First-principles data

[HSE06] SrInClBr2 in P21/m, (010) face, slab thickness = 11.8 Å: average nearest-neighbor distance = 2.982 angstrom, z_max − z_min of the slab's atomic positions = 10.55 angstrom, minimum nearest-neighbour distance = 2.847 angstrom
[HSE06] Ba3Cu4Sb4 in C2/m (remark: doubtful: it includes the strain energy of another functional's geometry): heat of formation = -0.7 eV atom⁻¹
[r2SCAN+D3(BJ)] TaRuRhGe in I-4m2, (100) face, slab thickness = 6.0 Å: calculated electronic band gap = 0.0 eV
[PBEsol] FeAs, (001)-oriented film, approximately 9 Å thick, with Sb on the outermost As sites: average nearest-neighbor distance = 2.363 angstrom, distance between the outermost atomic planes = 9.071 angstrom, substituent–host NN distance in the slab = 2.631 angstrom